| Formula | Symmetry | System | Theory | Workfunction [eV] |
|---|---|---|---|---|
| N6 Y5 Zr1 | C2/m | (10-1) face | r²SCAN | 1.9 |
| Fe2MnSi | Fm-3m | (331) surface | r²SCAN | 4.2 |
| As2 Ni1 Th1 | P4/nmm | (112) face | r²SCAN | 4.0 |
| Ti5Te8 | C2/m | (010) surface | r²SCAN | 4.6 |
| As1 Cu1 Si1 Zr1 | P4/nmm | (110) face | r²SCAN | 4.2 |
| N2 Ti3 | R-3c | (01-12) face | r²SCAN | 3.1 |